{"formula": "scandium titanium oxide (ScTiO)", "sg": "P4/nmm", "xc": "PBEsol", "atomic volume [Å³ per atom]": 13}
{"formula": "TaNbC", "sg": "P3m1", "xc": "PBEsol", "atomic volume [Å³ per atom]": 14}
{"formula": "half-Heusler TaCoSn", "sg": "F-43m", "xc": "r2SCAN", "atomic volume [Å³ per atom]": 17}
{"formula": "Sr6As3P", "sg": "Cm", "xc": "PET-OMAD-S (machine-learned potential)", "atomic volume [Å³ per atom]": 31}